Simulation summary

At the rev-vdW-DF2 level, Zr(CH3)I3 adsorbed on Al-terminated D023-ZrAl3(110) shows a shortest Zr-Al distance (adsorbate Zr, surface Al) of 2.92 Å, a shortest Zr_ads–Zr_surf distance of 3.02 Å, a shortest C-Al distance (adsorbate C, surface Al) of 2.17 Å, a shortest I-Al distance (adsorbate I, surface Al) of 2.75 Å, a length of the Zr–C bond in the adsorbed state of 2.45 Å and a maximum C-H bond length within the adsorbate of 1.12 Å.